According to r2SCAN+rVV10, the Mössbauer hyperfine parameters of 119Sn in cubic PdSnBi in F4̄3m has a tin isomer shift referenced to SnO₂ or CaSnO₃ of 2.45 mm/s and a Sn quadrupole splitting of 0.00 mm/s. According to r2SCAN+rVV10, the Mössbauer hyperfine parameters of 119Sn in monoclinic NaInSnBr₄ in P2₁/m has a tin isomer shift referenced to SnO₂ or CaSnO₃ of 3.79 mm/s, a Sn quadrupole splitting of 0.99 mm/s, an electric field gradient Vzz at Sn of -11.9 ×10²¹ V/m² and an EFG asymmetry parameter η at the Sn site of 0.19. At the r2SCAN+rVV10 level, the Mössbauer hyperfine parameters of 119Sn in tetragonal USnTe in P4/nmm shows a tin isomer shift referenced to SnO₂ or CaSnO₃ of 2.04 mm/s, a Sn quadrupole splitting of 2.52 mm/s, an electric field gradient Vzz at Sn of -30.4 ×10²¹ V/m² and an EFG asymmetry parameter η at the Sn site of 0.00. According to DFT-r2SCAN, the Mössbauer hyperfine parameters of 119Sn in orthorhombic La₁₂Zn₅Sn in Immm has a tin isomer shift referenced to SnO₂ or CaSnO₃ of 1.83 mm/s, a Sn quadrupole splitting of 0.77 mm/s, an electric field gradient Vzz at Sn of -9.33 ×10²¹ V/m² and an EFG asymmetry parameter η at the Sn site of 0.03. At the DFT-r2SCAN level, the Mössbauer hyperfine parameters of 119Sn in monoclinic Ca₂SnO₂S₂ in C2/m shows a tin isomer shift referenced to SnO₂ or CaSnO₃ of 0.71 mm/s, a Sn quadrupole splitting of 1.71 mm/s, an electric field gradient Vzz at Sn of -20.7 ×10²¹ V/m² and an EFG asymmetry parameter η at the Sn site of 0.04. According to DFT-r2SCAN, the 119Sn Mössbauer spectrum of TlSn2SbO8 in Cmmm has a tin isomer shift referenced to SnO₂ or CaSnO₃ of 0.07 mm/s, a Sn quadrupole splitting of -0.60 mm/s, an electric field gradient Vzz at Sn of 6.97 ×10²¹ V/m² and an EFG asymmetry parameter η at the Sn site of 0.48. According to DFT-r2SCAN, the Mössbauer hyperfine parameters of 119Sn in hexagonal Fe₃Sn has a tin isomer shift referenced to SnO₂ or CaSnO₃ of 1.51 mm/s, a Sn quadrupole splitting of 0.00 mm/s, an electric field gradient Vzz at Sn of 0.03 ×10²¹ V/m² and an EFG asymmetry parameter η at the Sn site of 0.00. According to DFT-r2SCAN, the Mössbauer hyperfine parameters of 119Sn in orthorhombic CaAg₅Sn₂ in Immm has a tin isomer shift referenced to SnO₂ or CaSnO₃ of 1.95 mm/s, a Sn quadrupole splitting of -0.61 mm/s, an electric field gradient Vzz at Sn of 6.47 ×10²¹ V/m² and an EFG asymmetry parameter η at the Sn site of 0.95. According to DFT-r2SCAN, the Mössbauer hyperfine parameters of 119Sn in tetragonal AgZnSn in I4/mmm has a tin isomer shift referenced to SnO₂ or CaSnO₃ of 2.64 mm/s, a Sn quadrupole splitting of -0.36 mm/s, an electric field gradient Vzz at Sn of 4.37 ×10²¹ V/m² and an EFG asymmetry parameter η at the Sn site of 0.00. At the DFT-r2SCAN level, the Mössbauer hyperfine parameters of 119Sn in tetragonal ScRhIrSn in I4̄m2 shows a tin isomer shift referenced to SnO₂ or CaSnO₃ of 1.30 mm/s, a Sn quadrupole splitting of -0.06 mm/s, an electric field gradient Vzz at Sn of 0.74 ×10²¹ V/m² and an EFG asymmetry parameter η at the Sn site of 0.00. According to r2SCAN+rVV10, the Mössbauer hyperfine parameters of 119Sn in monoclinic La₂SnBr₈ in C2/m has a tin isomer shift referenced to SnO₂ or CaSnO₃ of 4.24 mm/s, a Sn quadrupole splitting of -0.51 mm/s, an electric field gradient Vzz at Sn of 6.13 ×10²¹ V/m² and an EFG asymmetry parameter η at the Sn site of 0.17. According to r2SCAN+rVV10, the Mössbauer hyperfine parameters of 119Sn in triclinic Ag₂HgSnI₆ in P1 has a tin isomer shift referenced to SnO₂ or CaSnO₃ of 3.98 mm/s, a Sn quadrupole splitting of -0.16 mm/s, an electric field gradient Vzz at Sn of 1.77 ×10²¹ V/m² and an EFG asymmetry parameter η at the Sn site of 0.70.